Computed values

When hexagonal CuAuBa<sub>2</sub>As<sub>2</sub> [P-6m2, hexagonal] is calculated with PET-OMat-S (machine-learned potential) (remark: without LO-TO splitting), the maximum zone-center phonon frequency (no LO-TO splitting) is 153 1/cm.
When alpha-sodium monouranate (+1.5% shear strain between [100] and [010]) is calculated with r²SCAN (remark: without LO-TO splitting), the maximum zone-center phonon frequency (no LO-TO splitting) is 761 1/cm.
We ran r2SCAN+rVV10 on tetragonal PbAgSeF [P4/nmm, tetragonal] (-2% biaxial strain in the (001) plane) and found that its conduction-band effective mass is 0.64 m0.
We ran LDA on tetragonal CuPt<sub>8</sub> [I4/mmm, tetragonal] (on the lattice of Rh8Cu) and found that its N(E) within ~0.2 eV of E<sub>F</sub> is 1.119 states/eV per atom.
We ran HSE on rhombohedral ordered Zn<sub>0.25</sub>Cd<sub>0.75</sub>Te<sub>0.25</sub>Se<sub>0.75</sub> [R3m, rhombohedral] and found that its theoretical density is 5.506 g/cm³, its nearest-neighbor distance averaged over all atoms is 2.581 Å, its cell parameter a is 8.663 Å, its unit-cell parameter c is 10.68 Å and its average Zn-site bond length (4 nearest neighbors) is 2.540 Å.
We ran r2SCAN-L on 6R-tantalum disulfide (-3% biaxial strain in the (0001) plane) and found that its N(E) within ~0.2 eV of E<sub>F</sub> is 0.553 states/eV per atom.
When trigonal TaHf<sub>2</sub>S<sub>5</sub>Te [P3m1, trigonal] (+0.8% biaxial strain in the (0001) plane) is calculated with r2SCAN+D3(BJ), the N(E) within ~0.2 eV of E<sub>F</sub> is 0.357 states/eV per atom, the strain energy per atom is 1.518 meV per atom and the mean biaxial stress (tension positive) is 1.193 GPa.
We ran mBEEF on W2TiMoTe8 [P3m1] (+1.6% uniaxial strain along [1-100]) and found that its N(E) within ~0.4 eV of E<sub>F</sub> is 0.243 states/eV per atom.
When NbGeC2 [P3m1] (on the lattice of NbSiC2) is calculated with r²SCAN, the N(E) within ~0.4 eV of E<sub>F</sub> is 0.303 states/eV per atom.
We ran PBEsol+D3 on rhombohedral ordered GaSe<sub>0.5</sub>S<sub>0.5</sub> [R3m, rhombohedral] (remark: doubtful) and found that its conduction-band effective mass is 0.14 m0.
We ran GGA-PBEsol on CaZnPH [P63mc] and found that its cell parameter a is 3.975 Å, its unit-cell parameter c is 9.456 Å, its theoretical density is 3.527 g/cm³ and its nearest-neighbor distance averaged over all atoms is 2.036 Å.
When tetragonal aluminum(I) oxide (Al<sub>2</sub>O) [I4<sub>1</sub>/amd, tetragonal] is calculated with OFR2, the average volume per atom is 12 Å³ per atom.
We ran HSE on orthorhombic ordered Ga<sub>0.4</sub>Al<sub>0.6</sub>N [Imm2, orthorhombic] and found that its cell parameter a is 3.125 Å, its length of lattice vector b is 15.62 Å, its unit-cell parameter c is 4.411 Å, its theoretical density is 4.478 g/cm³, its nearest-neighbor distance averaged over all atoms is 1.898 Å and its shortest Al–neighbor distance in the first coordination shell is 1.885 Å.
When rhombohedral silver aluminum sulfide (AgAlS<sub>2</sub>) [R3m, rhombohedral] is calculated with HSE06+BSE, the reflectance (589 nm) is 23.89 % and the n(589 nm) is 2.912. When AgAlS2 (chalcopyrite, I-42d) is measured, the refractive index is 2.3.
When Na2SiMoN4 [I-4] (+3% biaxial strain in the (001) plane) is calculated with r²SCAN, the average volume per atom is 14 Å³ per atom.
When wolframite-type gallium tantalate [P2/c, monoclinic] is calculated with HSE06+BSE (remark: doubtful: the k-points may have missed a band edge, or a crossing of bands), the binding energy E<sub>b</sub> of the lowest-energy direct exciton is 0.568 eV.